crystal, symmetry, system, theory, index of refraction n(λ → ∞) at the independent-particle level, static birefringence Δn (IPA)
NdAsSe, Imm2, "gap: HSE06, wavelength: 589, thickness: 500", "r2SCAN+rVV10 with independent particles and HSE06's gap, at long wavelengths", 4.88, 3.070
Li2C2O4, P21/c, "gap: HSE06, wavelength: 589, thickness: 500", "r2SCAN with independent particles and HSE06's gap, at long wavelengths", 1.64, 0.213